clean rutile SnO2(110), ordered monolayer of the phosphonic acid C12H11O3P (R-PO(OH)2 → RPO3H* + H*, R = biphenyl-4-yl, H* on a surface anion), 4.66 molecules per nm², 2 per cell | optB88-vdW on rev-vdW-DF2 geometries (remark: this kind of calculation missed its lab check; sensitive to the slab's thickness; such changes were mostly too negative; not every molecule is bonded to the surface; protons moved, so the layer isn't quite the equation's product) | ΔWF upon coating (vacuum-level offset, band bending not included): -2.58 eV